Calculated properties

amorphous ternary oxide containing gallium and zinc in a mole ratio of 1 to 1, Ga atom (bonded to 4 O at 1.83 to 1.91 Å), pristine, quenched model 5 / HSE06 on r²SCAN geometries (remark: such values missed their lab check; a learned potential made the glass) / quadrupole coupling C_Q of ⁷¹Ga 17.8 MHz
bare GaN(10-10), ordered monolayer of the carboxylic acid C13H23F3O2 (R-COOH → RCOO* + H*, R = 12,12,12-trifluorododecyl, H* on a surface anion), 3.04 molecules per nm², 1 per cell / rev-vdW-DF2 (remark: not checked against measurements) / reaction energy per molecule (from the uncoated surface and the gas, negative if favourable) -4.35 eV / reaction energy per area (from the uncoated surface and the gas, negative if favourable) -13.2 eV/nm²
dissociation of adsorbed NH into adsorbed H and N on NH-covered Ir(211) (precoverage 9.1 nm⁻²), surface cell area 1.09 nm² / harmonic transition-state theory on optB88-vdW//rev-vdW-DF2 (remark: the same calculation in rev-vdW-DF2 missed its lab check on clean surfaces' barriers; the layer rearranges into a higher form than its reference, and a lower one may exist; the barrier may be too high, as the path starts above the reactants' lowest state) / log10 of the backward rate constant in s⁻¹ (300 °C, per site at unit coverages) 6.6
hydroxylated monoclinic HfO2(-111), with 2.3 terminal OH and 2.3 bridging OH per nm², reaction O-H* + V(NMe2)4 → O-V(NMe2)3* + HNMe2 (first ligand exchange), 1.31 nm² cell / r²SCAN+rVV10 (remark: this method missed its lab check on barriers; a lower path may exist) / activation barrier (from the adsorbed state) 0.30 eV / transition-state energy (relative to the separated reactants) -1.18 eV / reverse barrier (from the adsorbed products) 0.97 eV
ordered Hf₀.₅Zr₀.₅O₂ (Pc), (Al_Hf + Ta_Hf) complex, polar orthorhombic phase, Hf and Zr in alternate (001) planes, charge +1, spin 1/2, about C1 symmetry, nucleus: O with 1 Al at 1.95 Å, 1 Zr at 2.37 Å and 1 Hf at 2.47 Å, with the most spin / HSE06 / net p spin on the atom (in its PAW sphere) 0.648 electrons
first transition state in the aqueous cleavage of the Si-N bond of Si(NH2)(OH)2-NH2 (a cluster model of silicon nitride) by F⁻ with NH4⁺, 3 further explicit waters, etchant at 1 mol/L, its parts already together, associative path; at this point: Si-F forms / ωB97M-V/SMD//B3LYP-D4 / Si-N Wiberg bond order (bond to the leaving group) 0.76 / intrinsic atomic orbital charge on the central Si 1.83 e / intrinsic atomic orbital charge on the leaving N -1.01 e / Si-F Wiberg bond order (forming bond) 0.18
β-Si₃N₄(0001) with 6.0 NH₂/nm² and 6.0 NH/nm², band of the symmetric Mo-Cl stretch of Cl bonded to Mo (one mode per cell) at the reacting site before the step N-MoCl4* + NH3 → N-MoCl3(NH2)* + HCl (earlier: MoCl5 binds at N-H and loses Cl as HCl; one surface proton had also moved), cell area 1.5 nm² / r²SCAN+rVV10 (remark: not checked against measurements; less sure, as it couples to atoms that were held) / infrared intensity (per cell, field normal to the surface) 13 km/mol
pyridine/Cu(110), clean surface, non-dissociative adsorption, θ = 0.93 nm⁻² / rev-vdW-DF2 (remark: the same calculation in r2SCAN+rVV10 missed its lab check) / adsorption energy (negative if bound) -1.00 eV
cubic RuSi (Pm-3m), dissolved K, element-rich limits at μi = μi(pure element) or where a vacancy formation energy reaches zero, other compounds neglected / PBEsol on r²SCAN geometries (remark: the same calculation in r2SCAN missed its lab check; may not be converged with the cell's size; this route is in doubt) / equilibrium activation energy of diffusion by Ru vacancies, from its most stable site (Ru-rich) 7.54 eV / equilibrium activation energy of diffusion by Si vacancies, from its most stable site (Ru-rich) 2.17 eV / equilibrium activation energy of diffusion by Ru vacancies, from its most stable site (Si-rich) 4.78 eV / equilibrium activation energy of diffusion by Si vacancies, from its most stable site (Si-rich) 3.09 eV
CoCp(CO)2 adsorbed on α-cristobalite SiO2(101) with 4.9 F per nm², coverage 0.61 per nm², intact / HSE06-D3//r²SCAN+rVV10 (remark: not checked against measurements) / adsorption energy (negative if bound) -0.57 eV
gas-phase oxidative addition Rh(C₂H₄)(acac) + HF -> RhH(C₂H₄)(acac)F (acac = acetylacetonate), acac: acetylacetonate / ωB97X-D3(BJ) (remark: a species has a lower, rearranged form) / F-H distance (broken bond, in the product) 2.57 Å / F-H Mayer bond order (broken bond, in the product) 0.00 / Rh-F distance (new bond in the product) 1.93 Å / Rh-F Mayer bond order (new bond in the product) 0.69 / Rh-H distance (new bond in the product) 1.48 Å / Rh-H Mayer bond order (new bond in the product) 0.95
O vacancy near the amorphous SiO₂/β-Ga₂O₃(010) interface, 0.8 Å into the β-Ga2O3 from interface 1, at a site bonded to 2 Ga + 1 Si / HSE06 (remark: one site in one model) / net spin moment (charge state 0) 0.00 μB / shortest distance across the vacancy, Si-Ga (charge state 0) 2.50 Å
clean Si(111)-2×2 with adatoms, gain peak (mostly the symmetric B-H stretch of BH2 bonded to Si) in the infrared difference spectrum (after less before, reacting groups only, field normal to the surface, 20 cm-1 line width) of the step BH3(g) → BH2* + H* (at an adatom and the nearest rest atom (bare Si and bare Si)), 1.5 nm² cell / r²SCAN+rVV10 (remark: not checked against measurements; the product may have lower forms) / infrared intensity gained (per cell, as that of one line of the same height) 22 km/mol
CH3CHI adsorbed on Rh(111) precovered with 9.9 CO per nm², 1.01 nm² cell / rev-vdW-DF2 (remark: this method missed its lab check on clean surfaces; the layer rearranges into a higher form than its reference, and a lower one may exist; an adsorbed state may be short-lived) / formation energy (against CH4(g), HI(g) and H2(g)) 1.38 eV
N-on-O substitution close to the Al₂O₃/GaN(0001) heterointerface, depth 1.1 Å in the amorphous Al₂O₃ from interface 1 (Ga-polar (0001) GaN/a-Al₂O₃), site with 2 Al and 1 Ga neighbours / r2SCAN (remark: one site in one model; a metastable level in HSE06; the glass itself may hold the carrier; includes a wider rearrangement of the stack; its depth differs with its charge; the same calculation in HSE06 missed its lab check) / transition level above valence band of GaN (+2/+1) 0.30 eV
reaction Mo(CH2CHCH2)Cp(CO)2* → Mo(CH2CHCH2)(CO)2* + (Cp)* on Mo(321) precovered with 10.8 H per nm², surface cell area 1.67 nm² / r²SCAN+rVV10//rev-vdW-DF2 (remark: the same calculation in rev-vdW-DF2 missed its lab check on clean surfaces' barriers; the barrier may be too high, as the path starts above the reactants' lowest state; the clean surface was searched harder than the layer) / energy of the transition state less that on the clean surface, both relative to the gas 2.69 eV